Simulation summary

compound; space group; case; method; relative volume variation [%]
GeSiCSn; P3m1, trigonal; pressure: 3 GPa; rev-vdW-DF2; -3.992